Computed values

Si replacing Ga at the 180° (10-10) DW in wurtzite-phase GaN, IDB* (zigzag) domain wall, total defect charge q = +1, one per 99 Å² of wall area, no bowing or kinks during wall motion by LDA on r²SCAN+rVV10 geometries (remark: not checked against measurements) => pristine-wall migration barrier for the same area of wall 3.459 eV
F dopant on the O site at the 180° (010) domain wall in orthorhombic Pca2_1 HfO2, unflipped tetragonal distortion, zero polar-layer shift across the wall, q = +1, defect at x = 0.25, y = 0.25, z = 0.25 of the nonpolar parent cell, 4-fold O site, areal density 1/(53 Å²) on the wall, wall migration with oxygen remaining in the same tetrahedral hole by PBEsol on r²SCAN+rVV10 geometries (remark: not checked against measurements) => pristine-wall migration barrier for the same area of wall 0.234 eV
Al_Hf–V_O pair at the 180° (010) DW in polar o-phase HfO2 (Pca2_1), tetragonal mode preserved across the wall, polar layers in registry, charge state +1, defect pair at (0, 0, 0) and (0.25, -0.25, 0.25) in the nonpolar parent cell, 3-fold coordinated O site, one pair per 53 Å² of wall, wall motion with O remaining inside its cation tetrahedron by LDA on r²SCAN+rVV10 geometries (remark: not checked against measurements) => pristine-wall migration barrier for the same area of wall 0.191 eV
Nd dopant on the Hf site at the 180° (010) domain wall in orthorhombic Pca2_1 Hf0.5Zr0.5O2, opposite sign of tetragonal distortion in the two domains, no polar-layer offset, local Pbca structure, cations layered along [001], defect of charge -1 at fractional coordinates (0, 0, 0) of the paraelectric parent, wall area 53 Å² per defect, oxygen crosses the cation plane as the wall moves by r²SCAN+rVV10 (remark: not checked against measurements) => pristine-wall migration barrier for the same area of wall 0.743 eV